First-principles data

crystal	symmetry	system	functional	calculated VBM–CBM gap [eV]
LaN	P63/mmc, #194	-	HSE06 hybrid DFT	1.21
TiNbNi2Zn2	P-3m1, #164	+2% uniaxial strain parallel to [1-100]	HSE06 hybrid DFT	0.00
Cs3RbO4	C2	-	HSE06 hybrid DFT	3.36
GaAl2NP2	P3m1, #156	under biaxial strain of +1% in the (0001) plane	TASK	1.49
ZrVBr6	P-31m	at 1.5 GPa	LDA+U	1.40
LiBaP	P4/nmm, #129	-	HSE03	0.69
AgBr3	R-3m, #166	-	LAK	0.75
CaLa2GeO	P4/mmm	-	HSE06 hybrid DFT	0.00